We ran optB88-vdW//rev-vdW-DF2 on the surface reaction CH3NH* → CH2NH* + H* on the Ni-terminated δ-Ni2Si(100) surface (axes b < a < c) (remark: not checked against measurements) and found that its reaction energy with each species adsorbed separately is 0.62 eV. We ran optB88-vdW//rev-vdW-DF2 on the O-transfer step from adsorbed OSiO to the Ru(10-15) surface, OSiO* → SiO* + O* (remark: not checked against measurements) and found that its reaction energy with each species adsorbed separately is -0.26 eV. We ran rev-vdW-DF2 on the reaction Mo(N(CH3)2)3(NH)* → Mo(N(CH3)2)3N* + H* on Mo/N-terminated β-Mo2N(001) (remark: this method puts whole depositions too far uphill) and found that its reaction energy with each species adsorbed separately is -0.19 eV. When the H-transfer step from adsorbed HN(CH3)2 to the Mo(110) surface, HN(CH3)2* → CH3NHCH2* + H* is calculated with r²SCAN+rVV10//rev-vdW-DF2 (remark: not checked against measurements), the reaction energy with each species adsorbed separately is -0.76 eV. We ran optB88-vdW//rev-vdW-DF2 on the reaction star-C4* → CCC* + C* on Si-terminated IrSi(011) (axes b < a < c) (star-C4: three bare carbon atoms around a fourth) (remark: not checked against measurements) and found that its reaction energy with each species adsorbed separately is 0.38 eV. We ran rev-vdW-DF2 on surface decomposition of SiF4* to SiF3* + F* on the Si termination of TaSi2(10-12) (remark: not checked against measurements) and found that its reaction energy with each species adsorbed separately is -0.28 eV. When the etch step (*Si)GeCl3 + *Si-Cl → *Si-*Si + GeCl4(g), where the two that stay were already bonded before the step (GeCl4 leaving, with a neighbour's Cl; once the site has reacted with 2 Cl2; Ge in place of the reacting Si atom) on (2×1) Si(100) with Cl on every dimer atom, one each (A = 1.18 nm² per surface cell) is calculated with RPBE//r²SCAN+rVV10 (remark: r2SCAN+rVV10 missed its lab check on desorption; includes the strain of a crowded layer), the ΔE_rxn including desorption of the products is -2.16 eV. We ran RPBE//rev-vdW-DF2 on the decomposition of the NO adsorbate to N and O adatoms on aluminum-terminated Al3Ta(110) (remark: not checked against measurements) and found that its reaction energy with each species adsorbed separately is -3.01 eV. When the conversion of adsorbed CH3N(C)CH2 and adsorbed oxygen into adsorbed CH3N(C)CH and adsorbed OH on W(110) is calculated with RPBE//rev-vdW-DF2 (remark: not checked against measurements), the reaction energy with each species adsorbed separately is 0.90 eV. When the reaction Si-C + HF → Si-F + H-C of one molecule with one Si-C bond in Si28B24N54C8H10 model of amorphous SiBCN with 8 at.% hydrogen (search over bonds of this kind, lowest result) is calculated with rev-vdW-DF2 on r²SCAN+rVV10 geometries (remark: the same calculation in r2SCAN+rVV10 missed its lab check on reaction energies; the glass is a bond-switching model; this glass's gap and easiest reactions may be those of defects; the attacked bond doesn't fully break), the energy of reaction from the separated gas molecule and glass, negative when energetically favored is -3.35 eV. We ran rev-vdW-DF2 on the conversion of adsorbed IrCl(CO)3 and adsorbed AlH3 into adsorbed Ir(CO)3 and adsorbed AlH3Cl on Al/Ir-terminated IrAl(110) (remark: this method puts whole depositions too far uphill; a bond is so stretched that an adsorbate may be little more than its pieces) and found that its reaction energy with each species adsorbed separately is -1.01 eV. We ran r²SCAN+rVV10//rev-vdW-DF2 on the reaction Hf(CH3NCH2)(N(CH3)2)* → Hf(N(CH3)2)* + CH3NCH2* on Si-terminated HfSi(210) (axes b < c < a) (remark: this method puts whole depositions too far uphill) and found that its reaction energy with each species adsorbed separately is 1.40 eV. When the reaction CH* → C* + H* on Ir(211) is calculated with r²SCAN+rVV10//rev-vdW-DF2 (remark: not checked against measurements), the reaction energy with each species adsorbed separately is -0.08 eV. When the reaction Pt(MeCp)(CH3)* → Pt(CH3)* + (MeCp)* on Si-terminated PtSi(011) (axes b < a < c) is calculated with rev-vdW-DF2 (remark: this method puts whole depositions too far uphill), the reaction energy with each species adsorbed separately is -0.31 eV. We ran ωB97M-V//r²SCAN+rVV10 on the reaction O-H* + Ru(tmm)(CO)3 → O-Ru(CO)3(tmm·H)* (Ru(tmm)(CO)3 = tricarbonyl(trimethylenemethane)ruthenium) at a full inhibitor layer of acetic acid (bound by AcOH + OH* → C2H3O2* + H2O; 3.4 per nm²) on amorphous SiO2 with 4.1 OH per nm² (1.45 nm² cell) (remark: not checked against measurements; one patch of a glass that a learned potential made; the slab has a lower form) and found that its reaction energy to the adsorbed products, relative to the separated reactants is 0.58 eV. When SiIOCH(CH3)2(ads) → CH3CH(CH3)O(ads) + SiI(ads) on C54-phase TiSi2(111) with Si termination is calculated with optB88-vdW//rev-vdW-DF2 (remark: not checked against measurements), the reaction energy with each species adsorbed separately is 0.27 eV. We ran rev-vdW-DF2 on the H-transfer step from adsorbed CH3CHOH to the Ni(111) surface, CH3CHOH* → CH2CHOH* + H* (remark: not checked against measurements) and found that its reaction energy with each species adsorbed separately is -0.29 eV. We ran rev-vdW-DF2 on the surface reaction Ti(CH3)Cl3(ads) + H(ads) → TiCl3(ads) + CH4(ads) on N/Ti-terminated TiN(100) (remark: this method puts whole depositions too far uphill) and found that its reaction energy with each species adsorbed separately is -0.04 eV. We ran rev-vdW-DF2//r²SCAN+rVV10 on the reaction MoCl5 → MoCl4* + Cl* at a full inhibitor layer of bis(dimethylamino)dimethylsilane (bound by SiMe2(NMe2)2 + H* → SiC4H12N* + C2H7N; 2.3 per nm²), less one molecule per cell, on hydroxylated monoclinic ZrO2(-111), with 4.5 bridging OH per nm² (1.33 nm² cell) (remark: not checked against measurements; in the adsorbed product the ligand only bridges to the surface; other bonds change too) and found that its reaction energy to the adsorbed products, relative to the separated reactants is -2.96 eV. When the etch step *CuCl + *Cl → CuCl2(g) (the Cu is an adatom, and takes Cl from the terrace) on Cl-covered Cu(111) (1.1 Cl atoms per nm² on the terrace) (A = 0.88 nm² per surface cell) is calculated with RPBE//r²SCAN+rVV10 (remark: not checked against measurements; the open-shell product is less sure), the ΔE_rxn including desorption of the products is 1.57 eV and the desorption energy of the volatile product is 1.85 eV. We ran rev-vdW-DF2//r²SCAN+rVV10 on the reaction MoCl5 → MoCl4* + Cl* at a full inhibitor layer of aniline (bound by aniline → C6H6N* + H*; 1.7 per nm²), less one molecule per cell, on bare amorphous HfO2 (1.19 nm² cell) (remark: not checked against measurements; one patch of a glass that a learned potential made; the reference layer relaxed to a lower form) and found that its reaction energy to the adsorbed products, relative to the separated reactants is -2.58 eV. We ran RPBE//rev-vdW-DF2 on the reaction Ni(dmap)2* → Ni(CH3N(CH3)CHCH(CH3)O)(dmap)* + H* on Ni/Si-terminated NiSi(111) (dmap: 1-dimethylamino-2-propoxide) (remark: this method puts whole depositions too far uphill) and found that its reaction energy with each species adsorbed separately is -1.77 eV. When the reaction N(CH3)2* → CH3NCH2* + H* on Al/Ni-terminated NiAl(110) is calculated with rev-vdW-DF2 (remark: not checked against measurements), the reaction energy with each species adsorbed separately is 0.19 eV. When the loss of one F atom from adsorbed SiHF2 to the Co/Si-terminated CoSi(100) surface, leaving SiHF* and F* is calculated with optB88-vdW//rev-vdW-DF2 (remark: not checked against measurements), the reaction energy with each species adsorbed separately is 0.58 eV.